Formula; Symmetry; System; Theory; Remark; Result
isolated Ta adatom on strained Cu(111) (in-plane ε_xx = ε_yy = −3%); -; -; transition-state theory on PBEsol with r²SCAN+rVV10's prefactor; "not checked against measurements; only a scale, as the barrier is under 3 kT"; "jump rate per path along the easiest diffusion direction at 25 °C 3.1e+11 s⁻¹; jump rate per path along the easiest diffusion direction at 100 °C 4.2e+11 s⁻¹; jump rate per path along the easiest diffusion direction at 250 °C 6e+11 s⁻¹; jump rate per path along the easiest diffusion direction at 400 °C 7.2e+11 s⁻¹"
MgZn3Se4; P-43m; C on Se's site, an ordered alloy, in the growth that favours it most, with chemical potentials relative to the elements of 0 eV for C and -1.7 eV for Se; r²SCAN with HSE06 band edges; not checked against measurements; energy of defect formation with the Fermi level at the gap centre 3.89 eV
K at an Ti site in a-Ti35Al15N50; -; mean of the per-site values; PBEsol on r²SCAN geometries; "not checked against measurements; a learned potential made the glass"; substitution energy relative to bulk K and bulk Ti 3.68 eV
OH-terminated amorphous InGaZnO4 (6.9 OH nm⁻²); -; band of the O-H stretch of hydrogen-bonded OH bonded to Al and In (one mode per cell) at the reacting site after the step O-AlCl2* + H2O → O-AlCl(OH)* + HCl (earlier: AlCl3 monomer binds at O-H and loses Cl as HCl), 1.2 nm² surface cell; r²SCAN+rVV10; "not checked against measurements; one small patch, and a learned potential made the glass; noisy force constants; the product may have lower forms"; absolute IR intensity A per cell (E-field perpendicular to the surface) 110 km/mol
cubic yttrium oxide; -; Al dopant on an Y site (AlY), 6-fold O-coordinated Y site, mean distance 2.28 Å, total magnetic moment 0 μB for q = 0 and 1 μB for q = -1; HISS; "from an extrapolated curve; such barriers missed their lab check, and real ones can be far lower"; non-radiative electron-capture barrier by Marcus theory, starting from charge state 0 0.14 eV
Mo; Im-3m; ordered alloy with Y on 1 of 16 Mo sites, neutral Mo15Y cell of symmetry Pm-3m; GGA-PBEsol; -; average lattice parameter a referred to the host unit cell 3.159 Å
Hf0.5Zr0.5O2/SiO2 on Si(001); -; "O atom (bonded to 1 Si at 1.63 Å, 1 Hf at 2.07 Å and 1 Zr at 2.29 Å; 2.3 Å from the defect's centre; 0.3 Å into the amorphous SiO2 from the SiO2/Hf0.5Zr0.5O2 interface nearest the channel's lower face) at an O vacancy (charge 0; 0.1 Å into the amorphous SiO2 from the SiO2/Hf0.5Zr0.5O2 interface nearest the channel's lower face) in a stack"; HSE06 ΔSCF; "atoms' shifts narrowly missed their lab check; one small model of the interface"; O 1s binding energy shift with respect to the same atom without the defect 0.09 eV
hafnium oxide; #29; Ti–Sc defect pair (TiHf–ScHf), charge 0, spin 1/2, about C1 symmetry, nucleus: Ti with 7 O at 1.98 to 2.28 Å, part of the defect, 2.03 Å from the atom with the most spin; PBEsol on HSE06 geometries; "transition-metal guests' couplings missed their lab check; a lower, rearranged state exists; the electron may be partly the host's own; the orbital term is left out, and may be large"; A_dip(⁴⁷Ti) (A∥ = A_iso + 2A_dip) -0.16 MHz
rock-salt magnesium oxide; -; As interstitial (As_i), charge state -1, free-carrier scattering neglected, defect concentration 1 × 10²⁰ cm⁻³; HSE06 (partly with r²SCAN force constants) + T-matrix and Boltzmann transport; "the same calculation in r2SCAN missed its lab check on dopants that give free carriers; the defect's scattering is probably a little low"; "phonon thermal conductivity at 200 K 36.9 W/mK; phonon thermal conductivity at 400 K 23.7 W/mK; phonon thermal conductivity at 600 K 17.1 W/mK"
F⁻-induced Si–Si bond scission in the silicon model cluster Si(SiH3)(OH)2–SiH3 in water; -; associative pathway, 2 additional explicit waters, etchant concentration 1 mol/L; ωB97M-V/SMD//B3LYP-D4; this method missed its lab check; "G_rel of the reactant complex (RC) at 25 °C, with the infinitely separated reactants set to zero 1.0 kJ mol⁻¹; free energy of the Si–F bond-forming transition state TS1 relative to the isolated reactants at 25 °C 28.5 kJ mol⁻¹; Gibbs free energy of the first intermediate (adduct) relative to the separated reactants at 25 °C 12.4 kJ mol⁻¹; relative Gibbs energy of TS2 (Si-Si cleavage, 25 °C, separated reactants = 0) 25.7 kJ mol⁻¹; G(INT2) − G(separated reactants) at 25 °C (bond broken, new group on the center) 6.4 kJ mol⁻¹; G_rel of the 3rd TS (H transfer, T = 25 °C, zero at separated reactants) 8.0 kJ mol⁻¹"
water attack on cluster-modeled SiGe (Ge(SiH3)(OH)2-SiH3) with Ge-Si bond rupture in aqueous solution; -; competing direct path, no adduct formed, not the lowest path found, 2 extra explicit waters, pure water; ωB97M-V/C-PCM//B3LYP-D4; "this method missed its lab check; ωB97M-V's barriers for Ge and SiGe are far above those from measured etch rates"; Gibbs free energy of activation ΔG‡ at 25 °C for the greatest climb from the reactants or any previously reached minimum 172.1 kJ mol⁻¹
hydrogen interstitial close to the amorphous La2O3/amorphous SiO2 interface; -; interface 2, depth 1.6 Å into a-La2O3, CN(La) = 1 and CN(O) = 1 for charge +1, CN(La) = 3 for charge -1; r²SCAN; "one site in one model; the same calculation in HSE06 missed its lab check"; trap energy E_T − E_V for the +1/-1 transition, with respect to the a-La2O3 valence band 2.46 eV
the aqueous cleavage of the Si-Si bond of Si(SiH3)F2-SiH3 (a cluster model of silicon) by HF2⁻; -; 4 further explicit waters, etchant at 1 mol/L, associative path; LC-ωPBE-D3(BJ)/SMD//B3LYP-D4; this method missed its lab check; "Gibbs free energy of activation ΔG‡ at 25 °C for the greatest climb from the reactants or any previously reached minimum 72.0 kJ mol⁻¹; log10 of the reaction rate per bond in 1/s from the Eyring equation at 25 °C with 1 M etchant 0.2"
rhodium silicide; #62; vacancy-mediated Pd diffusion, replacing silicon, paired with a silicon vacancy, b the shortest and c the longest axis; r²SCAN; "not checked against measurements; activation energies built on it missed their lab check"; "migration energy along [010] 0.65 eV; upper limit on the migration energy for diffusion in all three dimensions 1.88 eV; energy of the highest solute–vacancy exchange transition state above the lowest-energy solute–vacancy pair 0.07 eV"
H-terminated 4H-SiC(000-1) (one H per top C atom) after adsorption of 24.4 O per nm²; -; reaction H2O(g) → O(surface) + H2(g), 0.98 nm² supercell; RPBE//r²SCAN+rVV10; "r2SCAN+rVV10 missed its lab check on metals; a rebuilt layer, which a real surface needn't reach; on the hexagonally stacked one of this polytype's two terraces"; mean energy change of the reaction on going from zero to this coverage -0.48 eV
a bilayer of WSiGeN4 (N-Si-N-W-N-Ge-N from the bottom) on WSi2N4 in AbBcBbA BaAcAaB stacking; -; sites lettered from the bottom, anions in capitals, strained to a common lattice; HSE06 on r²SCAN+rVV10 geometries; not checked against measurements; "valence band edge E_v at the zone centre relative to the vacuum above the top surface -5.958 eV; share of the VBM partial charge density in layer 1 from the bottom 34 %; share of the VBM partial charge density in layer 2 from the bottom 66 %; CB edge position (K point) vs. top vacuum level -3.534 eV; wavefunction weight on layer 1 from the bottom at the conduction band edge E_c 0.00 %; wavefunction weight on layer 2 from the bottom at the conduction band edge E_c 100 %"
gaseous MnCl(CO)2; -; name: dicarbonylchloromanganese; binary-encounter-Bethe (BEB) theory on G0W0 levels//ωB97X-D3(BJ); not checked against measurements; "electron-impact total ionization cross section (TICS) at 8 eV 0.0675 Å²; electron-impact total ionization cross section (TICS) at 10 eV 0.270 Å²; electron-impact total ionization cross section (TICS) at 12 eV 0.879 Å²; electron-impact total ionization cross section (TICS) at 15 eV 2.22 Å²; electron-impact total ionization cross section (TICS) at 20 eV 4.61 Å²; electron-impact total ionization cross section (TICS) at 30 eV 8.56 Å²"
HfSiO4; I41/amd; F on O's site next to Si on Hf's site, charge +2, spin 1/2, about C1 symmetry, nucleus: Hf with 8 O at 2.05 to 2.56 Å, 2.15 Å from the atom with the most spin; HSE06; -; "net unpaired spin inside the atomic Voronoi polyhedron -0.011 electrons; site-projected net spin of p character (PAW sphere) -0.001 electrons; d-projected spin magnetization within the atom's PAW sphere -0.010 electrons"
the reaction Al(N(CH3)2)3Cl* → Al(N(CH3)2)2Cl* + N(CH3)2* on Al-terminated NiAl(100); -; -; r²SCAN+rVV10//rev-vdW-DF2; the same calculation in rev-vdW-DF2 missed its lab check; activation energy (E_a) relative to the adsorbed reactant state 0.74 eV
α-Al2O3(0001) (initially bare) modified by replacing O with 2 Cl, 2.9 nm⁻²; -; recoil ejection of Cl from the surface, Cl recoil perpendicular to and away from the surface, site 0.24 Å below the outermost atom, 2 Cl–Al surface bonds, cell area 1.37 nm², 0 K; r²SCAN molecular dynamics; "not checked against measurements; the fragment may still share charge with the slab where its flight was stopped; from the kinematics of one elastic head-on hit from behind, so not a sputtering threshold"; "lowest helium ion kinetic energy that can impart the threshold recoil 21.1 eV; lowest neon ion kinetic energy that can impart the threshold recoil 8.32 eV; lowest argon ion kinetic energy that can impart the threshold recoil 7.72 eV; lowest krypton ion kinetic energy that can impart the threshold recoil 9.20 eV; lowest xenon ion kinetic energy that can impart the threshold recoil 11.5 eV; electron beam energy at the knock-on threshold 112 keV"
in-plane Th diffusion at the Ir(111)/TiN(111) coincidence interface (Ti-terminated TiN); -; domain-matched at 16:13 surface unit cells, 13.9° twist, TiN carrying strains of 0.8% and 0.8%; RPBE; "the same calculation in r2SCAN missed its lab check; an idealized interface"; "substitutional thorium energy relative to the most stable thorium state there 0.00 eV; ΔE(Th_Ir–V_Ir) vs. the lowest-energy Th configuration there 0.18 eV"
(101)-oriented α-cristobalite SiO2 with a single-silanol surface concentration of 4.9 × 10¹⁴ cm⁻²; -; "Sb atom (in HIOSb; bonded to O and I, and to O of the surface) of the adsorbed product of the step O-SbI2* + H2O → O-SbI(OH)* + HI (earlier: SbI3 binds at O-H and loses I as HI), at a coverage of 0.61/nm²"; r²SCAN on r²SCAN+rVV10 geometries; the product may have lower forms; Sb Bader charge (ground state) 1.71 e
amorphous Ta2O5 with 4.7 OH per nm²; -; "O atom (in C7H12NOZr; bonded to H and Zr; accepting an H bond from O) of the adsorbed product of the step O-Zr(C5H5)(NMe2)2* + H2O → O-Zr(C5H5)(NMe2)(OH)* + HNMe2 (earlier: ZrCp(NMe2)3 binds at O-H and loses NMe2 as HNMe2), coverage 0.79 per nm²"; r²SCAN+rVV10; "one small patch, and a learned potential made the glass; the surface is metastable, as it has a lower form; the product may have lower forms"; "bond distance R(O–H) 0.96 Å; bond distance R(O–Zr) 2.02 Å; H···A distance as acceptor A in O–H···A 1.81 Å; vertical distance above the highest heavy atom of the adsorbate-free surface 1.5 Å"
CHCHCCHCHCHCO* fragmentation step giving CHCHCHCCHCH* + CO* on an Rh(100) slab; -; -; rev-vdW-DF2; -; "d(C–C) at the saddle point for the bond being cleaved 1.75 Å; magnitude of the TS imaginary frequency with the slab atoms held fixed 383 cm-1; net charge on the adsorbate at the saddle point (Bader partitioning) -0.76 e; ΔZPE‡ (forward) -0.05 eV"
Si(100)(2×1) with every dimer capped by NH2 on one atom and H on the other, the NH2 groups all on the same side of the row; -; recoil ejection of Si from the surface, outward kick perpendicular to the surface on the Si atom (4 Si-Si surface bonds, 3.49 Å below the top atom), 1.18 nm² supercell at 0 K, one trajectory after 13.48 eV recoil; r²SCAN molecular dynamics; -; "kinetic energy of Si along the surface normal at t = 56.91 fs 2.90 eV; kinetic energy of Si along the surface normal at t = 67.41 fs 2.44 eV; kinetic energy of Si along the surface normal at t = 80.35 fs 1.99 eV; kinetic energy of Si along the surface normal at t = 95.35 fs 1.64 eV; kinetic energy of Si along the surface normal at t = 109.57 fs 1.45 eV"
near-interface C_O plus H in an a-HfO2/a-InGaZnO4 stack; -; depth in a-InGaZnO4 = 0.9 Å, relative to interface 1; r²SCAN; "one site in one model; includes a wider rearrangement of the stack; its depth differs with its charge; an unsure charge correction; not checked against measurements"; detachment energy of hydrogen as a free atom when the Fermi level lies at midgap of amorphous InGaZnO4 3.71 eV
2H-phase WSe2 (P63/mmc) with 4.17% Os-for-W substitution (dopant concentration 6.7×10²⁰ cm⁻³); -; bulk layered host, neutral dopants in periodic supercell geometry, lattice held at undoped r2SCAN+rVV10 values, site sym. mm2, w/o SOC; TASK on r²SCAN+rVV10 geometries; not checked against measurements; "calculated band center of the lowest impurity band in the band gap, measured from the valence band maximum 0.57 eV; calculated impurity band bottom of the lowest in-gap band, above the VBM 0.44 eV; calculated top of the lowest impurity-state band in the gap above the valence band maximum 0.64 eV; occupation of the lowest dopant-induced band in the gap 100 %; Os-projected weight of the lowest gap impurity band 23 %; share on Os's neighbours of the lowest impurity band in the gap 11 %"
tantalum trialuminide; #139; vacancy–C defect pair (V_Al–C_i), Al(4d) vacancy, DO22 structure; RPBE + defect scattering theory; "not checked against measurements; only the initial slope, as a whole at.% may add far less; spin-orbit coupling would change it"; Tr(Δρ_0)/(3c) (c → 0) 87.8 μΩ cm per at.%
In2O3 in the amorphous state; -; one H2O molecule, most stable site in a single supercell, center 2.22 Å from the nearest unperturbed host atom, shortest guest–host distance d(H–O) = 1.37 Å, static; r²SCAN+rVV10; "a learned potential made the glass; for the intact gas, which may also react with the glass"; "highest harmonic frequency of the guest (host atoms fixed) 2740 cm-1; 2nd highest harmonic vibrational wavenumber of the guest in the rigid glass 1790 cm-1; 3rd highest harmonic vibrational wavenumber of the guest in the rigid glass 1620 cm-1; 4th highest guest harmonic frequency in the frozen-host approximation 1190 cm-1; 5th highest guest harmonic frequency in the frozen-host approximation 1060 cm-1; 6th highest guest harmonic frequency in the frozen-host approximation 930 cm-1"
gallium zinc oxide (amorphous, 5 Ga per 1 Zn); -; "O atom (bonded to 2 Ga and 1 Zn; 3.12 Å from the defect) at an O vacancy (charge 0; the missing O was bonded to 1 Ga and 2 Zn; nearest metals Ga at 1.5 Å, Zn at 1.6 Å, Zn at 2.5 Å, Ga at 3.2 Å and Ga at 3.5 Å)"; HSE06 on r²SCAN geometries; "such values missed their lab check; a learned potential made the glass"; C_Q (e²qQ/h) of ¹⁷O 4.42 MHz
wurtzite ZnO; P63mc; Cu on Zn's site next to Sn on Zn's site, in its lowest form at each charge; HSEsol; not checked against measurements; "relaxation volume ΔV_rel of the +2 charge state, Fermi energy at the valence band edge 11.5 Å³; defect relaxation volume in charge state +2 at E_F = E_CBM 16.1 Å³; formation energy shift per percent of tensile biaxial (001) strain, q = +2, at E_F = E_V -147 meV/%; dE_f/dε for uniaxial stress ∥ [100] (ε > 0 in tension, q = +2, E_F = E_VBM, min. over orientations) -48 meV/%; maximum strain derivative of the defect formation energy over orientations, uniaxial tension along [100], charge state +2, Fermi level at the VBM -28 meV/%"
rutile TiO2 with 1 In for Ti and 1 F for O in 16 formula units; -; lowest arrangement found, stress-free, space group Cm, the ideal rutile cell's axes a ≤ b; LDA; "not checked against measurements; functionals disagree on how polar it is; undoped rutile TiO2 comes out much too soft; includes local shifts around the defects"; "average a-axis polar displacement of titanium atoms 0.012 Å; average polar displacement of Ti along b 0.012 Å; mean polar off-centring of titanium along the c axis 0.019 Å"